Simulation summary

r2SCAN meta-GGA gives K2IrTe3O12 (C2/m) a computed band gap with SOC of 0.57 eV. r2SCAN meta-GGA predicts that Mn₃WV₂ (No. 123) has a universal elastic anisotropy (AU) of 0.32. r2SCAN meta-GGA gives Ni5O6 (C2/m) an asymptotic Curie temperature of -256 K. r2SCAN + spin-orbit coupling predicts that Ni₂MnCr (No. 119) has a μ_orb of Cr (spins ∥ c) of 0.002 μ_B, a μ_orb of Mn (spins ∥ c) of 0.012 μ_B, an orbital magnetic moment of chromium with spins along the a axis of 0.002 μ_B and an orbital magnetic moment of manganese with spins along the a axis of 0.015 μ_B. r2SCAN+rVV10 and r2SCAN predicts that Al₂InAs₃ (No. 9) has a polaron-renormalized hole effective mass of 0.52 m_0. r2SCAN + spin-orbit coupling predicts that FeAgK₂Cl₆ (No. 14) has a magnetocrystalline anisotropy energy per unit volume of 0.0052 MJ/m³ and a magnetic anisotropy energy (MAE) of 0.0079 meV per magnetic atom. r2SCAN + spin-orbit coupling gives holes in BeRh₅Mg₂B₂ (No. 127) (remark: The undoped crystal's own electrons and holes change the coefficient by 10 μV/K or more up to 10²¹ per cm³ at 300 K, up to 10²¹ at 600 K and up to 10²¹ at 900 K, and the second set's often at heavier doping and lower temperature too. Those values hang on the overlap, and on giving electrons and holes the same relaxation time. r2SCAN can close a real gap) a 900 K Seebeck coefficient when doped to 1e+18 carriers per cubic centimeter of 8 μV K⁻¹, a 900 K Seebeck coefficient when doped to 1e+19 carriers per cubic centimeter of 8 μV K⁻¹ and a 900 K Seebeck coefficient when doped to 1e+21 carriers per cubic centimeter of 7 μV K⁻¹. r2SCAN + spin-orbit coupling predicts that Y3Co8Al (R3m) has a μ_orb of Al (spins ∥ c) of -0.005 μ_B and an orbital magnetic moment of aluminum with spins along the a axis of -0.005 μ_B.